When VInSbF<sub>6</sub> (P3) is calculated with SCAN+rVV10 (remark: doubtful: it includes the strain energy of another functional's geometry), the formation energy is -2.5 eV/atom.
When Al<sub>4</sub>SiO<sub>8</sub> (C2/m) is calculated with PBEsol, the θ<sub>D</sub>^el is 867.6 K.
We ran MACE-MPA-0 (machine-learned potential) on In<sub>3</sub>As<sub>2</sub> (P-3m1) (remark: doubtful: it relaxed to a cell whose proportions differ from the given one's by over 8%) and found that its bulk modulus B<sub>0</sub> is 31 GPa.
We ran MACE-MPA-0 (machine-learned potential) on Nb<sub>6</sub>C<sub>2</sub>N (P312) and found that its bulk modulus B<sub>0</sub> is 250 GPa.